Relaxed structures from a DFT study of the reaction O-Ge(OEt)3* + Se(SiMe3)2 → O-Ge(OEt)2(Se(SiMe3))* + SiMe3(OEt) (ligand swap with a co-reactant; following O-H* + Ge(OEt)4 → O-Ge(OEt)3* + EtOH; the grafted Ge is bonded to one O of the surface) on α-cristobalite SiO2(101) with 4.9 single silanols per nm²

They can include metastable forms, forms that only their symmetry keeps from distorting, and reference structures, such as a clean host or a free molecule. Many lattices were held, and may come from another functional. Learned potentials proposed many of the starting structures, and made any amorphous part.

A slab (7 C, 1 Ge, 34 H, 66 O, 1 Se and 33 Si atoms), relaxed in r2SCAN+rVV10 with the first 40 atoms held:
142
Lattice="12.8567 0 0 -2.0524 12.6918 0 0 0 30" pbc="T T F"
H 7.08 2.814 6
H 3.353 5.987 6
H -0.375 9.16 6
H 8.755 12.333 6
H 1.73 0.184 6.474
H 10.859 3.357 6.474
H 7.132 6.53 6.474
H 3.405 9.703 6.474
O 5.86 1.102 7.332
O 2.133 4.275 7.332
O 11.262 7.448 7.332
O 7.535 10.621 7.332
Si 6.589 2.542 7.355
Si 2.862 5.715 7.355
Si -0.866 8.888 7.355
Si 8.264 12.061 7.355
Si 2.254 0.294 7.843
O 9.266 0.518 7.774
Si 11.383 3.467 7.843
O 5.539 3.691 7.774
Si 7.656 6.64 7.843
O 1.812 6.864 7.774
Si 3.929 9.813 7.843
O 10.942 10.037 7.774
O 0 2.816 7.898
O 9.129 5.989 7.898
O 5.402 9.162 7.898
O 1.675 12.335 7.898
Si 5.232 0.017 8.345
O 2.383 1.84 8.29
Si 1.505 3.19 8.345
O 11.512 5.013 8.29
Si 10.634 6.363 8.345
O 7.785 8.186 8.29
Si 6.907 9.536 8.345
O 4.058 11.358 8.29
O 7.806 2.577 8.414
O 4.078 5.75 8.414
O 0.351 8.923 8.414
O 9.48 12.096 8.414
Si 5.378 4.891 8.847
Si 10.774 11.237 8.848
Si 9.11 1.721 8.851
O 10.409 2.679 8.865
O 6.68 5.848 8.867
Si 1.651 8.067 8.859
O 2.957 9.019 8.866
O -0.774 12.187 8.87
O 5.253 0.637 9.836
O 1.539 3.827 9.826
O 10.698 7.018 9.814
O 6.902 10.17 9.836
O 5.184 4.28 10.33
O 10.5 10.655 10.327
O 8.949 1.154 10.355
O 1.468 7.517 10.371
O 9.239 5.319 11.167
Si 10.018 6.738 11.239
Si 4.614 0.38 11.297
O 0.148 2.114 11.252
Si 0.901 3.549 11.277
O 5.481 8.521 11.295
Si 6.283 9.929 11.306
O 1.804 11.643 11.282
O 3.594 1.586 11.642
O -0.142 4.736 11.622
O 8.98 7.925 11.571
O 5.294 11.137 11.714
Si 5.691 4.498 11.85
Si 11.073 10.808 11.832
Si 9.455 1.374 11.879
Si 1.94 7.695 11.914
O -0.313 10.161 11.89
O 10.916 0.746 12.137
O 7.178 3.905 12.072
O 3.412 7.073 12.142
O 5.804 6.067 12.196
O 9.576 2.941 12.263
Si 8.718 4.304 12.321
O -1.641 12.361 12.251
O 5.793 0.429 12.406
Si 12.477 1.068 12.382
O 2.068 3.59 12.395
O 11.161 6.738 12.383
Si 4.964 7.432 12.383
O 2.039 9.242 12.372
O 7.479 9.921 12.399
Si 1.167 10.612 12.371
Si -0.376 5.876 12.749
Si 8.787 9.035 12.735
O 8.396 0.624 12.836
Si 3.383 2.725 12.78
O 4.675 3.71 12.831
O 0.894 6.871 12.842
O 10.072 10.012 12.831
Si 5.079 12.308 12.812
O 8.925 5.042 13.77
O 1.09 11.333 13.801
O -0.134 1.726 13.854
O 5.189 7.998 13.89
H 9.83 4.993 14.115
O 8.481 8.271 14.145
H 0.775 1.66 14.187
O 3.042 2.083 14.225
H 6.773 2.628 14.176
O -0.744 5.172 14.175
H 8.713 7.332 14.172
H 6.11 8.118 14.16
O 4.916 11.668 14.289
H -0.347 4.31 14.351
H 3.697 1.478 14.631
H 1.68 11.141 14.566
H 7.519 11.577 14.589
C 6.98 2.594 15.247
H 1.157 8.87 15.238
H 3.634 9.21 15.231
H 9.061 11.151 15.343
H 7.806 1.896 15.421
O 5.191 0.938 15.522
C 8.119 11.691 15.493
H 10.41 0.06 15.613
H 7.31 3.588 15.562
Ge 4.052 12.127 15.764
H 4.942 2.918 15.869
O 2.708 10.969 15.871
C 5.743 2.186 16.007
H 5.947 9.171 15.993
C 3.025 9.568 16.068
C 1.732 8.796 16.164
H 1.948 7.739 16.341
H 7.552 8.608 16.479
C 6.71 9.24 16.773
H 1.118 9.171 16.987
H 3.608 9.471 16.992
Si 7.268 10.998 16.991
H 5.943 2.099 17.081
Se 5.402 12.253 17.627
H 6.278 8.853 17.7
H 9.253 10.608 18.376
C 8.334 11.19 18.509
H 8.621 12.232 18.67
H 7.834 10.827 19.41

A slab (7 C, 1 Ge, 34 H, 66 O, 1 Se and 33 Si atoms), relaxed in r2SCAN+rVV10 with the first 40 atoms held:
142
Lattice="12.8567 0 0 -2.0524 12.6918 0 0 0 30" pbc="T T F"
H 7.08 2.814 6
H 3.353 5.987 6
H -0.375 9.16 6
H 8.755 12.333 6
H 1.73 0.184 6.474
H 10.859 3.357 6.474
H 7.132 6.53 6.474
H 3.405 9.703 6.474
O 5.86 1.102 7.332
O 2.133 4.275 7.332
O 11.262 7.448 7.332
O 7.535 10.621 7.332
Si 6.589 2.542 7.355
Si 2.862 5.715 7.355
Si -0.866 8.888 7.355
Si 8.264 12.061 7.355
Si 2.254 0.294 7.843
O 9.266 0.518 7.774
Si 11.383 3.467 7.843
O 5.539 3.691 7.774
Si 7.656 6.64 7.843
O 1.812 6.864 7.774
Si 3.929 9.813 7.843
O 10.942 10.037 7.774
O 0 2.816 7.898
O 9.129 5.989 7.898
O 5.402 9.162 7.898
O 1.675 12.335 7.898
Si 5.232 0.017 8.345
O 2.383 1.84 8.29
Si 1.505 3.19 8.345
O 11.512 5.013 8.29
Si 10.634 6.363 8.345
O 7.785 8.186 8.29
Si 6.907 9.536 8.345
O 4.058 11.358 8.29
O 7.806 2.577 8.414
O 4.078 5.75 8.414
O 0.351 8.923 8.414
O 9.48 12.096 8.414
Si 5.378 4.89 8.848
Si 10.773 11.237 8.849
Si 9.109 1.721 8.851
O 10.409 2.678 8.865
O 6.679 5.848 8.867
Si 1.652 8.067 8.859
O 2.956 9.021 8.866
O -0.774 12.186 8.869
O 5.257 0.646 9.832
O 1.544 3.829 9.825
O 10.684 7.011 9.82
O 6.899 10.175 9.831
O 5.185 4.276 10.33
O 10.499 10.657 10.329
O 8.944 1.151 10.354
O 1.479 7.515 10.371
O 0.149 2.109 11.231
O 9.234 5.315 11.19
O 1.803 11.64 11.249
Si 4.613 0.379 11.287
Si 0.9 3.544 11.27
Si 10.015 6.734 11.254
O 5.504 8.512 11.301
Si 6.286 9.931 11.304
O 3.586 1.576 11.641
O -0.144 4.729 11.616
O 8.983 7.921 11.602
O 5.277 11.124 11.708
Si 11.07 10.811 11.834
Si 9.449 1.361 11.879
Si 5.688 4.489 11.851
Si 1.948 7.695 11.914
O -0.315 10.164 11.89
O 10.917 0.743 12.126
O 7.171 3.888 12.079
O 5.804 6.056 12.198
O 3.424 7.088 12.159
O 9.568 2.927 12.267
Si 8.71 4.29 12.335
Si 1.169 10.62 12.347
O -1.64 12.364 12.253
O 5.789 0.426 12.4
Si 12.476 1.072 12.369
O 2.061 3.581 12.396
O 11.168 6.729 12.39
Si 4.983 7.431 12.394
O 2.033 9.245 12.37
O 7.488 9.946 12.385
Si -0.367 5.866 12.748
Si 8.78 9.05 12.749
O 8.396 0.601 12.835
Si 3.377 2.716 12.776
O 4.667 3.702 12.829
O 0.902 6.863 12.837
O 10.076 10.013 12.837
Si 5.07 12.296 12.806
O -0.133 1.752 13.832
O 8.906 5.007 13.794
O 1.126 11.384 13.76
O 5.214 7.99 13.899
H 9.813 4.972 14.136
H 0.774 1.681 14.168
O 3.039 2.072 14.223
H 6.646 2.48 14.169
O -0.71 5.152 14.175
H 8.697 7.395 14.246
H 6.126 8.185 14.161
O 8.428 8.318 14.164
H -0.363 4.261 14.305
O 4.88 11.651 14.277
H 3.663 1.427 14.608
H 1.625 11.117 14.564
H 3.467 9.277 14.713
H 1.021 8.847 15.102
C 6.911 2.444 15.226
H 7.74 1.74 15.355
H 7.268 3.435 15.519
O 5.114 0.814 15.613
H 2.021 7.526 15.709
C 3.016 9.417 15.697
Ge 3.986 11.997 15.755
C 1.771 8.581 15.852
O 2.656 10.819 15.86
H 4.92 2.796 15.98
C 5.717 2.051 16.061
H 3.77 9.154 16.448
H 1.324 8.702 16.842
H 5.992 1.955 17.117
Se 5.465 11.89 17.519
H 4.053 0.157 18.078
H 2.55 9.809 18.437
C 4.577 0.269 19.031
H 4.941 1.297 19.104
Si 3.897 11.719 19.229
H 3.988 9.237 19.3
C 3.201 9.994 19.293
H 3.845 0.116 19.832
H 2.603 9.872 20.203
H 7.407 0.393 20.705
C 4.926 12.08 20.742
H 5.746 11.366 20.851
H 4.303 12.012 21.64

A free molecule (5 C, 14 H, 1 O and 1 Si atoms), relaxed in r2SCAN+rVV10:
21
pbc="F F F"
C -1.557 2.365 -1.325
C -1.279 1.255 -0.339
O -0.062 0.612 -0.69
H -0.747 3.099 -1.31
H -2.493 2.873 -1.078
H -1.635 1.963 -2.338
H -1.211 1.661 0.681
H -2.104 0.526 -0.348
C -0.564 -2.099 0.187
Si 0.587 -0.628 0.193
C 0.876 -0.076 1.953
C 2.191 -1.04 -0.648
H -1.515 -1.876 0.68
H -0.787 -2.421 -0.835
H -0.117 -2.948 0.713
H 1.394 -0.852 2.525
H -0.062 0.138 2.474
H 1.492 0.828 1.986
H 2.861 -0.176 -0.664
H 2.023 -1.349 -1.683
H 2.708 -1.856 -0.135
